Calculated properties

According to DFT (PBEsol), monoclinic Mo2PtNiSi4 (space group Pm, monoclinic) has an average Mo-site bond length (10 nearest neighbors) of 2.711 Å. At the DFT (PBEsol) level, monoclinic Zr2TiMoSi8 (space group P2, monoclinic) shows an average Mo-site bond length (10 nearest neighbors) of 2.712 Å.